HSE06 hybrid DFT gives interstitial O in alpha-aluminum(III) oxide (charge +2, spin 1, about C1 symmetry, nucleus: O with 4 Al at 1.87 to 2.02 Å, 2.19 Å from the atom with the most spin) (remark: a lower, rearranged state exists; the ground state is unsure) a principal ¹⁷O hyperfine value (smallest in size) of 1.10 MHz, a principal ¹⁷O hyperfine value (middle in size) of 1.27 MHz, a principal ¹⁷O hyperfine value (largest in size) of -45.4 MHz and a core-polarization part of the isotropic ¹⁷O hyperfine coupling of 12.8 MHz.